DFT results

Q: What does rVV10 give for a 2D sheet of Pd1 S6 Ti2 (P-1, No. 2) (thickness of 3 layers)?
A: The VBM depth below vacuum is 5.78 eV.

Q: What does DFT-r2SCAN give for Lu2 O8 V3 (C2/m, No. 12)?
A: The largest atomic spin magnetic moment is 1.681 Bohr magnetons.

Q: What does r2SCAN+D3(BJ) give for CuAsF5 (C2/c) (remark: not the ground state)?
A: The computed maximum bandgap in the neighbourhood of the Fermi energy is 2.535 eV and the computed ε(lowest unoccupied) − ε(highest occupied) is 1.513 eV.

Q: What does PET-MAD-S 1.6 (machine-learned potential) give for a neutral Sb self-interstitial in Ca1 Li1 Sb1 (Pnma, No. 62) (24-atom supercell, elemental reference states)?
A: The defect formation energy is 3.11 eV.

Task: estimate the DFT-PBEsol result for Ag1 La6 Mg5 (Cmmm, No. 65).
Answer: E_f -0.10 eV per atom

Task: estimate the DFT-PBEsol result for an Au-on-Cu substitution (site 1 of 2) in Ag5 Co7 Cu2 (P3m1, No. 156) (Au doping level: 25%).
Answer: lattice parameter a 2.650 angstrom, c-axis lattice parameter 30.32 angstrom, mean dopant-site bond length (CN = 12) 2.762 angstrom and relative change in volume per atom 1.697 %

Q: What does DFT-HSE06 give for Cu4 Pd1 Pt4 (110) (I4/mmm, No. 139) (d_slab = 11.3 Å) (remark: doubtful: it includes the strain energy of another functional's geometry)?
A: The surface energy is 1.78 J/m2.

Q: What does DFT-HSE06 give for Tl substituting for In in Sr3InCrO6 (R-3c) (1 in 4) (remark: not the ground state)?
A: The computed maximum bandgap in the neighbourhood of the Fermi energy is 2.894 eV, the computed ε(lowest unoccupied) − ε(highest occupied) is 2.894 eV, the net spin magnetic moment per cell is 12 Bohr magnetons and the largest atomic spin magnetic moment is 2.600 Bohr magnetons.